First-principles data

Cs2AgYF6 (Fm-3m) (on the lattice of Cs2NaYF6) was studied in r2SCAN (remark: doubtful), where its directionally averaged hole effective mass (harmonic mean) equals 2.458 m_e.

rutile SnO2 (P42/mnm) was studied in PBE, where its directionally averaged hole effective mass (harmonic mean) equals 1.464 m_e.

3C-SiC (F-43m) (+1% biaxial strain in the (001) plane) was studied in GFN1-xTB (tight binding), where its directionally averaged hole effective mass (harmonic mean) equals 0.868 m_e, its E_strained − E_unstrained equals 2.432 meV atom⁻¹ and its mean biaxial stress (tension positive) equals 3.416 GPa. Measurements on unstrained SiC (3C, F-43m) find a hole mass of 0.45 m_e.

Within LDA, tetragonal Si2CGe (I-42d) (+1% biaxial strain in the (001) plane) is found to have a directionally averaged hole effective mass (harmonic mean) of 0.640 m_e, an E_strained − E_unstrained of 2.225 meV atom⁻¹ and a mean biaxial stress (tension positive) of 2.436 GPa.

Zr3Si3N8 (C2) was studied in PBEsol, where its directionally averaged hole effective mass (harmonic mean) equals 1.399 m_e.

Within LDA, tetragonal SrPbHf2O6 (P4/mmm) (on the lattice of SrPbTi2O6) (remark: doubtful) is found to have a directionally averaged hole effective mass (harmonic mean) of 1.637 m_e.

tetragonal ZrTiO4 (P-4m2) (at 10 GPa) was studied in TPSS (remark: doubtful), where its directionally averaged hole effective mass (harmonic mean) equals 1.111 m_e.

Within PBEsol, trigonal ScAlBN3 (P3m1) (remark: doubtful) is found to have a directionally averaged hole effective mass (harmonic mean) of 1.470 m_e.

Within PBEsol, Al3As2Sb (Cm) (+2% biaxial strain in the (001) plane) is found to have a directionally averaged hole effective mass (harmonic mean) of 0.201 m_e, an E_strained − E_unstrained of 6.692 meV atom⁻¹ and a mean biaxial stress (tension positive) of 2.141 GPa.

Within r2SCAN, tetragonal Hf2ZrSiO8 (I-4m2) is found to have a directionally averaged hole effective mass (harmonic mean) of 2.742 m_e.

Within vdW-DF-cx, Li4PbO4 (Cmcm) (remark: doubtful) is found to have a directionally averaged hole effective mass (harmonic mean) of 1.497 m_e.

monoclinic InGa3N4 (Pc) was studied in PBE, where its directionally averaged hole effective mass (harmonic mean) equals 0.305 m_e.

monoclinic Sc3In3AlN7 (Cm) (+3% biaxial strain in the (001) plane, other dimensions held) was studied in PBEsol, where its directionally averaged hole effective mass (harmonic mean) equals 0.770 m_e, its E_strained − E_unstrained equals 28.15 meV atom⁻¹ and its mean biaxial stress (tension positive) equals 12.64 GPa.

trigonal Al2PAs (P3m1) was studied in PBE, where its directionally averaged hole effective mass (harmonic mean) equals 0.337 m_e.

orthorhombic MoW3Te8 (Imm2) was studied in r2SCAN (remark: doubtful), where its directionally averaged hole effective mass (harmonic mean) equals 0.514 m_e.

trigonal GaAlP2 (P3m1) was studied in LDA, where its directionally averaged hole effective mass (harmonic mean) equals 0.303 m_e.

Within PBEsol, tetragonal Ta3VO10 (P-4) (remark: doubtful) is found to have a directionally averaged hole effective mass (harmonic mean) of 1.641 m_e.

Within optB88-vdW, γ-GaSe (R3m) (-1% biaxial strain in the (0001) plane) is found to have a directionally averaged hole effective mass (harmonic mean) of 0.206 m_e, an E_strained − E_unstrained of 1.416 meV atom⁻¹ and a mean biaxial stress (tension positive) of -0.899 GPa. When GaSe (phase not stated) is measured, the hole mass is 0.5 m_e (density-of-states, approximate value, p-type, Hall constant).

Within GFN1-xTB (tight binding), monoclinic SnSi7Ge8 (Cm) (-1.2% biaxial strain in the (100) plane) (remark: doubtful: the gap is so narrow that the bands may be inverted) is found to have a directionally averaged hole effective mass (harmonic mean) of 0.191 m_e.

Zn3InScO6 (R3m) (+3% uniaxial strain along [11-20]) was studied in r2SCAN (remark: doubtful: two programs disagree under PBEsol), where its directionally averaged hole effective mass (harmonic mean) equals 1.316 m_e.

HfTi3O8 (Cm) (-1.5% biaxial strain in the (100) plane) was studied in GFN1-xTB (tight binding) (remark: doubtful), where its directionally averaged hole effective mass (harmonic mean) equals 3.626 m_e.

Within AM05, rhombohedral ScAlN2 (R-3m) (+3% uniaxial strain along [11-20], other dimensions held) is found to have a directionally averaged hole effective mass (harmonic mean) of 0.475 m_e, an E_strained − E_unstrained of 12.19 meV atom⁻¹ and a uniaxial stress σ (positive in tension) of 13.04 GPa.

monoclinic Li4H3O3I (P2_1/m) was studied in PBE (remark: doubtful), where its directionally averaged hole effective mass (harmonic mean) equals 1.972 m_e.

orthorhombic Zr3TiSe8 (Pmm2) was studied in LDA, where its directionally averaged hole effective mass (harmonic mean) equals 0.254 m_e.